Calculated properties

[HSE06] WCr3O12 (Pm): calculated E_g^dir = 2.541 eV
[PBE] ordered In₀.₅Ga₀.₅AlO₃ (Cm), uniaxial [100] strain of -1%: maximum first-shell bond length around oxygen = 1.957 angstrom, strain averaged over the two transverse directions = 0.346 %